Computed values

We ran r²SCAN on In4La5Sn (space group P4/mmm) and found that its unscreened Drude plasma frequency ħω_p is 2.96 eV, its energy of the lowest plasmon mode is 11.85 eV, its quasi-static Q_LSPR (−ε1/ε2) at 633 nm is 0.14, its solar absorptance αs (opaque) is 40 %, its visible transmittance T_vis at a film thickness of 10 nm is 21 % and its hyperbolic bandwidth is 0.00 eV.
We ran r²SCAN on BFe2Rh6 (space group Fm-3m) and found that its unscreened Drude plasma frequency ħω_p is 5.03 eV, its energy of the lowest plasmon mode is 20.83 eV, its quasi-static Q_LSPR (−ε1/ε2) at 633 nm is 0.41, its solar absorptance αs (opaque) is 30 %, its visible transmittance T_vis at a film thickness of 10 nm is 13 % and its average imaginary part of the interband relative permittivity (800–2500 nm) is 59.
When Cu5Ge2Sr (space group Immm) is calculated with r²SCAN, the unscreened Drude plasma frequency ħω_p is 5.34 eV, the smallest principal value of unscreened ħω_p is 4.85 eV, the energy of the lowest plasmon mode is 14.44 eV, the quasi-static Q_LSPR (−ε1/ε2) at 633 nm is 0.80, the solar absorptance αs (opaque) is 35 % and the visible transmittance T_vis at a film thickness of 10 nm is 41 %.
We ran r²SCAN on Ni2PtTa2 (space group P4/mbm) and found that its unscreened Drude plasma frequency ħω_p is 3.93 eV, its smallest principal value of unscreened ħω_p is 2.67 eV, its energy of the lowest plasmon mode is 11.61 eV, its solar absorptance αs (opaque) is 46 %, its visible transmittance T_vis at a film thickness of 10 nm is 22 % and its hyperbolic bandwidth is 0.00 eV.
When CSe3Te3Y8 (space group R-3m) is calculated with r2SCAN+rVV10, the unscreened Drude plasma frequency ħω_p is 2.50 eV, the smallest principal value of unscreened ħω_p is 1.93 eV, the energy of the lowest plasmon mode is 15.77 eV, the quasi-static Q_LSPR (−ε1/ε2) at 633 nm is 0.10, the solar absorptance αs (opaque) is 55 % and the visible transmittance T_vis at a film thickness of 10 nm is 52 %.
We ran r²SCAN on Ir2Mg8Ni (space group C2/m) and found that its unscreened Drude plasma frequency ħω_p is 4.87 eV, its smallest principal value of unscreened ħω_p is 4.46 eV, its energy of the lowest plasmon mode is 13.49 eV, its quasi-static Q_LSPR (−ε1/ε2) at 633 nm is 0.55, its solar absorptance αs (opaque) is 33 % and its visible transmittance T_vis at a film thickness of 10 nm is 29 %.
We ran r2SCAN+rVV10 on Bi4C3Y10 (space group I4/mmm) and found that its unscreened Drude plasma frequency ħω_p is 3.24 eV, its smallest principal value of unscreened ħω_p is 1.80 eV, its energy of the lowest plasmon mode is 14.77 eV, its solar absorptance αs (opaque) is 53 %, its visible transmittance T_vis at a film thickness of 10 nm is 53 % and its hyperbolic bandwidth is 0.00 eV.
We ran r²SCAN on Ag6SnZn6 (space group Immm) and found that its unscreened Drude plasma frequency ħω_p is 4.87 eV, its smallest principal value of unscreened ħω_p is 4.58 eV, its energy of the lowest plasmon mode is 9.95 eV, its quasi-static Q_LSPR (−ε1/ε2) at 633 nm is 0.80, its solar absorptance αs (opaque) is 25 % and its visible transmittance T_vis at a film thickness of 10 nm is 15 %.
When CuPd3Sc4 (space group P4/mmm) is calculated with r²SCAN, the unscreened Drude plasma frequency ħω_p is 5.38 eV, the smallest principal value of unscreened ħω_p is 3.68 eV, the energy of the lowest plasmon mode is 11.70 eV, the quasi-static Q_LSPR (−ε1/ε2) at 633 nm is 0.91, the solar absorptance αs (opaque) is 37 % and the visible transmittance T_vis at a film thickness of 10 nm is 58 %.
We ran r²SCAN on TaNbMo6 (space group P4/mmm) and found that its unscreened Drude plasma frequency ħω_p is 7.18 eV, its energy of the lowest plasmon mode is 11.09 eV, its quasi-static Q_LSPR (−ε1/ε2) at 633 nm is 0.08, its solar absorptance αs (opaque) is 33 %, its visible transmittance T_vis at a film thickness of 10 nm is 16 % and its hyperbolic bandwidth is 0.00 eV.
We ran r²SCAN on Al3Pt4Zr2 (space group Cmce) and found that its unscreened Drude plasma frequency ħω_p is 2.50 eV, its smallest principal value of unscreened ħω_p is 2.43 eV, its energy of the lowest plasmon mode is 18.40 eV, its quasi-static Q_LSPR (−ε1/ε2) at 633 nm is 0.03, its solar absorptance αs (opaque) is 46 % and its visible transmittance T_vis at a film thickness of 10 nm is 28 %.
We ran r²SCAN on Ag5GeY6 (space group Cmmm) and found that its unscreened Drude plasma frequency ħω_p is 2.98 eV, its smallest principal value of unscreened ħω_p is 2.67 eV, its energy of the lowest plasmon mode is 11.79 eV, its quasi-static Q_LSPR (−ε1/ε2) at 633 nm is 0.17, its solar absorptance αs (opaque) is 45 % and its visible transmittance T_vis at a film thickness of 10 nm is 41 %.
When B6OsY2 (space group Pbam) is calculated with r²SCAN, the unscreened Drude plasma frequency ħω_p is 1.59 eV, the smallest principal value of unscreened ħω_p is 1.20 eV, the energy of the lowest plasmon mode is 20.24 eV, the solar absorptance αs (opaque) is 56 %, the visible transmittance T_vis at a film thickness of 10 nm is 26 % and the hyperbolic bandwidth is 0.00 eV.
When C2Ta3Zn (space group P63/mmc) is calculated with r²SCAN, the unscreened Drude plasma frequency ħω_p is 3.25 eV, the smallest principal value of unscreened ħω_p is 2.94 eV, the energy of the lowest plasmon mode is 19.65 eV, the solar absorptance αs (opaque) is 44 %, the visible transmittance T_vis at a film thickness of 10 nm is 17 % and the hyperbolic bandwidth is 0.00 eV.
We ran r²SCAN on As2Co2Nd (space group I4/mmm) and found that its unscreened Drude plasma frequency ħω_p is 4.15 eV, its smallest principal value of unscreened ħω_p is 3.74 eV, its energy of the lowest plasmon mode is 17.65 eV, its solar absorptance αs (opaque) is 48 %, its visible transmittance T_vis at a film thickness of 10 nm is 32 % and its hyperbolic bandwidth is 0.00 eV.
When As10Te3 (space group R-3m) is calculated with r2SCAN+rVV10, the unscreened Drude plasma frequency ħω_p is 1.60 eV, the smallest principal value of unscreened ħω_p is 1.35 eV, the solar absorptance αs (opaque) is 36 %, the visible transmittance T_vis at a film thickness of 10 nm is 10 % and the average imaginary part of the interband relative permittivity (800–2500 nm) is 43.
We ran r²SCAN on Ge2Rh2Sm (space group I4/mmm) and found that its unscreened Drude plasma frequency ħω_p is 4.12 eV, its smallest principal value of unscreened ħω_p is 3.40 eV, its energy of the lowest plasmon mode is 15.19 eV, its quasi-static Q_LSPR (−ε1/ε2) at 633 nm is 0.03, its solar absorptance αs (opaque) is 45 % and its visible transmittance T_vis at a film thickness of 10 nm is 32 %.
When As2Rh4Sr (space group P42/mnm) is calculated with r²SCAN, the unscreened Drude plasma frequency ħω_p is 3.86 eV, the smallest principal value of unscreened ħω_p is 2.78 eV, the energy of the lowest plasmon mode is 15.70 eV, the quasi-static Q_LSPR (−ε1/ε2) at 633 nm is 0.29, the solar absorptance αs (opaque) is 38 % and the visible transmittance T_vis at a film thickness of 10 nm is 20 %.
We ran r²SCAN on Ag7Mg2Sn2 (space group C2/m) and found that its unscreened Drude plasma frequency ħω_p is 5.63 eV, its smallest principal value of unscreened ħω_p is 4.65 eV, its energy of the lowest plasmon mode is 8.88 eV, its quasi-static Q_LSPR (−ε1/ε2) at 633 nm is 0.63, its solar absorptance αs (opaque) is 29 % and its visible transmittance T_vis at a film thickness of 10 nm is 23 %.
When Co3Ni (space group P63/mmc) is calculated with r²SCAN, the unscreened Drude plasma frequency ħω_p is 6.41 eV, the smallest principal value of unscreened ħω_p is 6.29 eV, the quasi-static Q_LSPR (−ε1/ε2) at 633 nm is 0.34, the solar absorptance αs (opaque) is 31 %, the visible transmittance T_vis at a film thickness of 10 nm is 12 % and the hyperbolic bandwidth is 0.00 eV.
When CuMoPt6 (space group P4/mmm) is calculated with r²SCAN, the unscreened Drude plasma frequency ħω_p is 3.89 eV, the smallest principal value of unscreened ħω_p is 3.46 eV, the quasi-static Q_LSPR (−ε1/ε2) at 633 nm is 0.34, the solar absorptance αs (opaque) is 29 %, the visible transmittance T_vis at a film thickness of 10 nm is 8 % and the hyperbolic bandwidth is 0.00 eV.
When Ta2Ni3Si (space group R-3m) is calculated with r²SCAN, the unscreened Drude plasma frequency ħω_p is 3.63 eV, the smallest principal value of unscreened ħω_p is 3.35 eV, the energy of the lowest plasmon mode is 20.88 eV, the quasi-static Q_LSPR (−ε1/ε2) at 633 nm is 0.05, the solar absorptance αs (opaque) is 42 % and the visible transmittance T_vis at a film thickness of 10 nm is 23 %.
We ran r²SCAN on Al6PdZn2 (space group Immm) and found that its unscreened Drude plasma frequency ħω_p is 6.27 eV, its smallest principal value of unscreened ħω_p is 5.75 eV, its energy of the lowest plasmon mode is 15.14 eV, its solar absorptance αs (opaque) is 36 %, its visible transmittance T_vis at a film thickness of 10 nm is 17 % and its hyperbolic bandwidth is 0.00 eV.
We ran r²SCAN on LaAgZnGe2 (space group I-4m2) and found that its unscreened Drude plasma frequency ħω_p is 4.32 eV, its smallest principal value of unscreened ħω_p is 3.88 eV, its energy of the lowest plasmon mode is 13.51 eV, its solar absorptance αs (opaque) is 46 %, its visible transmittance T_vis at a film thickness of 10 nm is 24 % and its hyperbolic bandwidth is 0.00 eV.
When Ga5Zn (space group P4/mmm) is calculated with r²SCAN, the unscreened Drude plasma frequency ħω_p is 11.12 eV, the smallest principal value of unscreened ħω_p is 10.37 eV, the energy of the lowest plasmon mode is 13.65 eV, the quasi-static Q_LSPR (−ε1/ε2) at 633 nm is 3.4, the solar absorptance αs (opaque) is 7 % and the visible transmittance T_vis at a film thickness of 10 nm is 8 %.
We ran r²SCAN on Y4Pd6Pt7 (space group Im-3m) and found that its unscreened Drude plasma frequency ħω_p is 2.98 eV, its energy of the lowest plasmon mode is 11.54 eV, its solar absorptance αs (opaque) is 44 %, its visible transmittance T_vis at a film thickness of 10 nm is 18 % and its average imaginary part of the interband relative permittivity (800–2500 nm) is 26.
When AlBa2Cu6Ga (space group R-3m) is calculated with r²SCAN, the unscreened Drude plasma frequency ħω_p is 3.39 eV, the energy of the lowest plasmon mode is 10.39 eV, the quasi-static Q_LSPR (−ε1/ε2) at 633 nm is 0.80, the solar absorptance αs (opaque) is 35 %, the visible transmittance T_vis at a film thickness of 10 nm is 38 % and the hyperbolic bandwidth is 0.00 eV.
When GaRhTa (space group P-62m) is calculated with r²SCAN, the unscreened Drude plasma frequency ħω_p is 3.08 eV, the smallest principal value of unscreened ħω_p is 2.17 eV, the energy of the lowest plasmon mode is 15.13 eV, the solar absorptance αs (opaque) is 45 %, the visible transmittance T_vis at a film thickness of 10 nm is 15 % and the hyperbolic bandwidth is 0.05 eV.
When Ba2Se4SrY (space group P2/m) is calculated with r2SCAN+rVV10, the unscreened Drude plasma frequency ħω_p is 3.16 eV, the smallest principal value of unscreened ħω_p is 3.00 eV, the energy of the lowest plasmon mode is 1.38 eV, the interband transition threshold is 0.72 eV, the width Δ(ħω) of the transparency band above the plasmon is 1.91 eV and the solar absorptance αs (opaque) is 71 %.
When Pd (space group Im-3m) is calculated with r²SCAN, the unscreened Drude plasma frequency ħω_p is 8.28 eV, the energy of the lowest plasmon mode is 7.68 eV, the quasi-static Q_LSPR (−ε1/ε2) at 633 nm is 1.2, the solar absorptance αs (opaque) is 23 %, the visible transmittance T_vis at a film thickness of 10 nm is 28 % and the average imaginary part of the interband relative permittivity (800–2500 nm) is 27. Measurements on Pd (Fm-3m) find a plasma energy of 6.5 eV (crystalline, Drude range up to 0.16 eV, damping 0.16 eV, optical).
When Co3Fe (space group Immm) is calculated with r²SCAN, the unscreened Drude plasma frequency ħω_p is 7.53 eV, the smallest principal value of unscreened ħω_p is 7.14 eV, the energy of the lowest plasmon mode is 15.58 eV, the quasi-static Q_LSPR (−ε1/ε2) at 633 nm is 0.07, the solar absorptance αs (opaque) is 32 % and the visible transmittance T_vis at a film thickness of 10 nm is 27 %.
When Mg3Ni2RhIn3 (space group P-62m) is calculated with r²SCAN, the unscreened Drude plasma frequency ħω_p is 4.78 eV, the smallest principal value of unscreened ħω_p is 4.63 eV, the energy of the lowest plasmon mode is 12.89 eV, the quasi-static Q_LSPR (−ε1/ε2) at 633 nm is 0.31, the solar absorptance αs (opaque) is 37 % and the visible transmittance T_vis at a film thickness of 10 nm is 29 %.